Computed values

- Lu$_{3}$Te$_{4}$ [#65]: Eliashberg theory (on r²SCAN's linear response, with PBEsol's spin-orbit correction) Sommerfeld coefficient γ (r2SCAN, SOC-corrected where applicable) 5.47 mJ/(mol K²), anisotropic Migdal–Eliashberg critical temperature T$_{c}$ (r²SCAN, SOC-corrected where applicable) 0.0 K, electron-phonon coupling parameter λ$_{el}$-ph 0.25, T$_{c}$ (iso. Eliashberg, r2SCAN, incl. any SOC correction) 0.0 K, electron–phonon coupling constant times mean square phonon energy (r2SCAN, including any spin–orbit correction) 33 meV², ω$_{log}$ 10.0 meV